DFT results

At the r²SCAN level, Na$_{2}$TaSbO$_{6}$ (P2$_{1}$/c, #14) shows an energy of mixing from NaTaO3 and NaSbO3 in the Pnma structure of -13.09 meV/atom.